Simulation summary

Crystal; Case; Method; Remark; Result
β-Si3N4(0001) with 6.0 OH and 6.0 NH per nm²; "reaction O-[C4H12NSi]* + Ru(EtCp)2 → O-Ru(EtCp)* + [C4H12NSi]EtCp (Ru(EtCp)2 = bis(ethylcyclopentadienyl)ruthenium) at a full inhibitor layer of bis(dimethylamino)dimethylsilane (bound by SiMe2(NMe2)2 + H* → SiC4H12N* + C2H7N; 2.0 per nm²), 1.50 nm² cell, gas at 10 Pa"; transition-state theory on optB88-vdW//r2SCAN+rVV10; "not checked against measurements; from a constrained structure, not a true saddle; the final products' energy is unknown; the slab has a lower form; with estimated vibrations"; "log10(r_net / s⁻¹) per site at 150 °C, competing reactions neglected -89.9; log10(r_net / s⁻¹) per site at 250 °C, competing reactions neglected -73.0; log10(r_net / s⁻¹) per site at 350 °C, competing reactions neglected -61.4"
clean NiSi(010) (Pnma setting, b the shortest axis); reaction RuO4 → RuO3* + O*, 1.13 nm² slab cell, gas phase at 10 Pa; transition-state theory on r2SCAN+rVV10; "this method missed its lab check on sticking probabilities; a higher saddle may lie on the way; a structure isn't fully relaxed; other bonds change too; the adsorbed molecule has a nearly broken bond; the slab has a lower form"; "log10(r_net / s⁻¹) per site at 150 °C, competing reactions neglected 4.3; log10(r_net / s⁻¹) per site at 250 °C, competing reactions neglected 4.3; log10(r_net / s⁻¹) per site at 350 °C, competing reactions neglected 4.2; log10(r_net / s⁻¹) per site at 450 °C, competing reactions neglected 4.2"
Cu2O(100) with 5.6 bridging OH per nm² (a model of copper's native oxide); "reaction Ru(chd)(CO)3 → C9H7O3Ru* + H* (by C-H scission; Ru(chd)(CO)3 = tricarbonyl(1,3-cyclohexadiene)ruthenium), 1.43 nm² cell, gas at 10 Pa"; transition-state theory on rev-vdW-DF2//r2SCAN+rVV10; "this method missed its lab check on sticking probabilities; a by-product's leaving isn't counted; a lower path may exist; the product can fall back, so it assumes a further step that takes 1 s; with estimated vibrations"; "log10(r_net / s⁻¹) per site at 150 °C, competing reactions neglected -17.4; log10(r_net / s⁻¹) per site at 250 °C, competing reactions neglected -14.5; log10(r_net / s⁻¹) per site at 350 °C, competing reactions neglected -13.8; log10(r_net / s⁻¹) per site at 450 °C, competing reactions neglected -13.9"
amorphous Ta2O5 with 4.7 OH per nm²; "reaction O-H* + MoCl5 → O-MoCl4* + HCl at a full inhibitor layer of butylphosphonic acid (bound by BuPO3H2 + OH* → PC4H10O3* + H2O; 4.7 per nm²), less one molecule per cell,, 1.27 nm² cell, gas at 10 Pa"; transition-state theory on optB88-vdW//r2SCAN+rVV10; "not checked against measurements; from a constrained structure, not a true saddle; one patch of a glass that a learned potential made; other bonds change too; the reference layer relaxed to a lower form; the separated products may be too high; the slab has a lower form; with estimated vibrations"; "log10(r_net / s⁻¹) per site at 250 °C, competing reactions neglected -12.6; log10(r_net / s⁻¹) per site at 400 °C, competing reactions neglected -9.9; log10(r_net / s⁻¹) per site at 550 °C, competing reactions neglected -8.1"
clean Cu(111); "reaction Ru(chd)(CO)3 → RuC8H7O2* + H* + CO* (in which further bonds part too; Ru(chd)(CO)3 = tricarbonyl(1,3-cyclohexadiene)ruthenium), 0.88 nm² slab cell, gas phase at 10 Pa"; transition-state theory on r2SCAN+rVV10; "this method missed its lab check on sticking probabilities; a lower, reacted state exists; assumes that the H is carried off; other bonds change too; with estimated vibrations"; "log10(r_net / s⁻¹) per site at 150 °C, competing reactions neglected 0.5; log10(r_net / s⁻¹) per site at 250 °C, competing reactions neglected 0.4; log10(r_net / s⁻¹) per site at 350 °C, competing reactions neglected 0.3; log10(r_net / s⁻¹) per site at 450 °C, competing reactions neglected 0.3"
amorphous HfO2 film surface with an areal OH density of 6.7/nm²; reaction O-H* + SiMe3(OMe) → O-SiMe3* + MeOH (SiMe3(OMe) = methoxytrimethylsilane), 1.19 nm² slab cell, gas phase at 10 Pa; transition-state theory on optB88-vdW//r2SCAN+rVV10; "r2SCAN+rVV10 missed its lab check on sticking probabilities; one patch of a glass that a learned potential made"; "log10(r_net / s⁻¹) per site at 150 °C, competing reactions neglected -1.8; log10(r_net / s⁻¹) per site at 250 °C, competing reactions neglected -1.8; log10(r_net / s⁻¹) per site at 350 °C, competing reactions neglected -2.0; log10(r_net / s⁻¹) per site at 450 °C, competing reactions neglected -2.1"
bare Mo(110); "reaction SiH3(NiPr2) → SiH2(NiPr2)* + H* (SiH3(NiPr2) = (diisopropylamino)silane) at a full inhibitor layer of (dimethylamino)trimethylsilane (bound by SiMe3(NMe2) → SiC5H14N* + ½ H2; 2.0 per nm²), less one molecule per cell,, 1.54 nm² cell, gas at 10 Pa"; transition-state theory on optB88-vdW//r2SCAN+rVV10; "not checked against measurements; an upper limit; other bonds change too; with estimated vibrations"; "log10(r_net / s⁻¹) per site at 150 °C, competing reactions neglected 4.3; log10(r_net / s⁻¹) per site at 250 °C, competing reactions neglected 4.3; log10(r_net / s⁻¹) per site at 350 °C, competing reactions neglected 4.3"
amorphous SiO2 film surface with an areal OH density of 4.1/nm²; "reaction O-H* + Ru(EtCp)2 → O-Ru(EtCp)* + EtCpH (Ru(EtCp)2 = bis(ethylcyclopentadienyl)ruthenium) at a full inhibitor layer of butyl(dimethylamino)dimethylsilane (bound by SiMe2(nBu)(NMe2) + H* → SiC6H15* + C2H7N; 2.1 per nm²), 1.45 nm² slab cell, gas phase at 10 Pa"; transition-state theory on r2SCAN+rVV10; "not checked against measurements; an unconfirmed saddle; one patch of a glass that a learned potential made; the separated products may be too high; the slab has a lower form; with estimated vibrations"; "log10(r_net / s⁻¹) per site at 150 °C, competing reactions neglected -26.4; log10(r_net / s⁻¹) per site at 250 °C, competing reactions neglected -21.9; log10(r_net / s⁻¹) per site at 350 °C, competing reactions neglected -18.9"
bare (100)-oriented Si0.5Ge0.5 surface reconstructed into a p(2×2) pattern of tilted dimers; reaction Si2H6 → SiH2(SiH3)* + H*, 1.22 nm² slab cell, gas phase at 10 Pa; transition-state theory on rev-vdW-DF2//r2SCAN+rVV10; "this method missed its lab check on sticking probabilities; a lower path may exist; one random arrangement of the alloy; the product can fall back, so it assumes a further step that takes 1 s"; "log10(r_net / s⁻¹) per site at 150 °C, competing reactions neglected 2.7; log10(r_net / s⁻¹) per site at 250 °C, competing reactions neglected 1.8; log10(r_net / s⁻¹) per site at 350 °C, competing reactions neglected -0.2; log10(r_net / s⁻¹) per site at 450 °C, competing reactions neglected -1.9"
amorphous Al2O3 film surface with an areal OH density of 7.2/nm²; "reaction O-H* + MoO2Cl2 → O-MoO2Cl* + HCl at a full inhibitor layer of hexafluoroacetylacetone (enol) (bound by Hhfac + OH* → C5HO2F6* + H2O; 2.7 per nm²), 1.11 nm² slab cell, gas phase at 10 Pa"; transition-state theory on HSE06-D3(BJ)//r2SCAN+rVV10; "not checked against measurements; one patch of a glass that a learned potential made; the slab has a lower form; with estimated vibrations"; "log10(r_net / s⁻¹) per site at 250 °C, competing reactions neglected -10.5; log10(r_net / s⁻¹) per site at 400 °C, competing reactions neglected -8.4; log10(r_net / s⁻¹) per site at 550 °C, competing reactions neglected -7.0"
amorphous TiO2 film surface with an areal OH density of 4.1/nm²; "reaction O-[C3H9Si]* + Hf(NMe2)4 → O-Hf(NMe2)3* + [C3H9Si]NMe2 (Hf(NMe2)4 = tetrakis(dimethylamido)hafnium) at a full inhibitor layer of (dimethylamino)trimethylsilane (bound by SiMe3(NMe2) + H* → SiC3H9* + C2H7N; 3.4 per nm²), 1.46 nm² slab cell, gas phase at 10 Pa"; transition-state theory on r2SCAN+rVV10; "not checked against measurements; from a constrained structure, not a true saddle; one patch of a glass that a learned potential made; with estimated vibrations"; "log10(r_net / s⁻¹) per site at 150 °C, competing reactions neglected -15.1; log10(r_net / s⁻¹) per site at 250 °C, competing reactions neglected -13.3; log10(r_net / s⁻¹) per site at 350 °C, competing reactions neglected -12.1"
bare (100) face of TiN; "reaction [C5H7O2]* + WCl5 → Cl* + [C5H7O2]WCl4* at a full inhibitor layer of acetylacetone (enol) (bound by Hacac → C5H7O2* + ½ H2; 3.4 per nm²), 1.78 nm² slab cell, gas phase at 10 Pa"; transition-state theory on r2SCAN+rVV10; "not checked against measurements; each molecule is taken to wait as the bound ion; other bonds change too; the adsorbed precursor is ionized, so this holds only at about one per cell; the product can fall back, so it assumes a further step that takes 1 s; with estimated vibrations"; "log10(r_net / s⁻¹) per site at 250 °C, competing reactions neglected -9.1; log10(r_net / s⁻¹) per site at 400 °C, competing reactions neglected -6.9; log10(r_net / s⁻¹) per site at 550 °C, competing reactions neglected -8.3"
bare C54-TiSi2(001); "reaction Hf(NMe2)4 → C8H23HfN4* + H* (by C-H scission; Hf(NMe2)4 = tetrakis(dimethylamido)hafnium) at a full inhibitor layer of trimethoxy(propyl)silane (bound by Si(nPr)(OMe)3 → SiC5H13O2* + CH3O*; 1.3 per nm²), 1.57 nm² cell, gas at 10 Pa"; transition-state theory on optB88-vdW//r2SCAN+rVV10; "not checked against measurements; an unconfirmed saddle; assumes that the H is carried off; the slab has a lower form; with estimated vibrations"; "log10(r_net / s⁻¹) per site at 150 °C, competing reactions neglected -7.9; log10(r_net / s⁻¹) per site at 250 °C, competing reactions neglected -7.7; log10(r_net / s⁻¹) per site at 350 °C, competing reactions neglected -7.6"
clean Ru(0001); "reaction [C5H14NSi]* + SiH2(NEt2)2 → NEt2* + [C5H14NSi]SiH2(NEt2)* (SiH2(NEt2)2 = bis(diethylamino)silane) at a full inhibitor layer of (dimethylamino)trimethylsilane (bound by SiMe3(NMe2) → SiC5H14N* + ½ H2; 1.9 per nm²), 1.57 nm² slab cell, gas phase at 10 Pa"; transition-state theory on optB88-vdW//r2SCAN+rVV10; "not checked against measurements; from a constrained structure, not a true saddle; the final products' energy is unknown; with estimated vibrations"; "log10(r_net / s⁻¹) per site at 150 °C, competing reactions neglected -35.1; log10(r_net / s⁻¹) per site at 250 °C, competing reactions neglected -29.1; log10(r_net / s⁻¹) per site at 350 °C, competing reactions neglected -24.9"
hydroxylated monoclinic ZrO2(-111), with 4.5 bridging OH per nm²; reaction O-H* + MoOF4 → O-MoOF3* + HF, 1.33 nm² cell, gas at 10 Pa; transition-state theory on HSE06-D3(BJ)//r2SCAN+rVV10; "r2SCAN+rVV10 missed its lab check on sticking probabilities; a lower path may exist; includes a rearrangement of the surface; other bonds change too"; "log10(r_net / s⁻¹) per site at 150 °C, competing reactions neglected 3.9; log10(r_net / s⁻¹) per site at 250 °C, competing reactions neglected 4.2; log10(r_net / s⁻¹) per site at 350 °C, competing reactions neglected 4.2; log10(r_net / s⁻¹) per site at 450 °C, competing reactions neglected 4.2"
bare W(110); "reaction AlMe2(OiPr) → AlC4H10O* + CH3* (AlMe2(OiPr) = isopropoxodimethylaluminium) at a full inhibitor layer of bis(dimethylamino)dimethylsilane (bound by SiMe2(NMe2)2 → SiC4H12N* + C2H6N*; 1.3 per nm²), less one molecule per cell,, 1.48 nm² cell, gas at 10 Pa"; transition-state theory on r2SCAN+rVV10; "not checked against measurements; the product can fall back, so it assumes a further step that takes 1 s; with estimated vibrations"; "log10(r_net / s⁻¹) per site at 150 °C, competing reactions neglected 3.6; log10(r_net / s⁻¹) per site at 250 °C, competing reactions neglected 3.0; log10(r_net / s⁻¹) per site at 350 °C, competing reactions neglected 2.5"
AlN(0001) with θ(NH2) = 0.75 and θ(NH3) = 0.25 per top-layer Al atom; reaction N-H* + Ru(PhEt)(Et-chd) → N-Ru(Et-chd)(PhEt·H)* (Ru(PhEt)(Et-chd) = (1-ethyl-1,4-cyclohexadiene)(ethylbenzene)ruthenium), 1.00 nm² slab cell, gas phase at 10 Pa; transition-state theory on rev-vdW-DF2//r2SCAN+rVV10; "this method missed its lab check on sticking probabilities; a lower path may exist; crowded by its periodic images; includes a surface proton's move; the polar slab has an unscreened field; the product can fall back, so it assumes a further step that takes 1 s; with estimated vibrations"; "log10(r_net / s⁻¹) per site at 150 °C, competing reactions neglected -32.0; log10(r_net / s⁻¹) per site at 250 °C, competing reactions neglected -28.6; log10(r_net / s⁻¹) per site at 350 °C, competing reactions neglected -26.7; log10(r_net / s⁻¹) per site at 450 °C, competing reactions neglected -25.3"
bare tetragonal W2N(001), of the β-Mo2N type; reaction RuO4 → RuO3* + O*, 1.46 nm² cell, gas at 10 Pa; transition-state theory on rev-vdW-DF2//r2SCAN+rVV10; "this method missed its lab check on sticking probabilities; a higher saddle may lie on the way; a structure isn't fully relaxed; its electronic state is in doubt; other bonds change too; the product can fall back, so it assumes a further step that takes 1 s; the product is barely a minimum; the saddle may be that of another motion; the slab has a lower form"; "log10(r_net / s⁻¹) per site at 150 °C, competing reactions neglected -10.8; log10(r_net / s⁻¹) per site at 250 °C, competing reactions neglected -8.6; log10(r_net / s⁻¹) per site at 350 °C, competing reactions neglected -7.0; log10(r_net / s⁻¹) per site at 450 °C, competing reactions neglected -5.9"
amorphous WO3 surface bearing 4.1 OH groups per square nanometer, a model of the native oxide on W metal; "reaction Ru(EtCp)(NC4H4) → RuC11H13N(H)* (in which the surface's O-H bond parts, with what it took from the surface in brackets; Ru(EtCp)(NC4H4) = (ethylcyclopentadienyl)(pyrrolyl)ruthenium), 1.46 nm² slab cell, gas phase at 10 Pa"; transition-state theory on r2SCAN+rVV10; "this method missed its lab check on sticking probabilities; no saddle was found; one patch of a glass that a learned potential made; the product can fall back, so it assumes a further step that takes 1 s"; "log10(r_net / s⁻¹) per site at 150 °C, competing reactions neglected 2.7; log10(r_net / s⁻¹) per site at 250 °C, competing reactions neglected -0.6; log10(r_net / s⁻¹) per site at 350 °C, competing reactions neglected -2.8; log10(r_net / s⁻¹) per site at 450 °C, competing reactions neglected -4.4"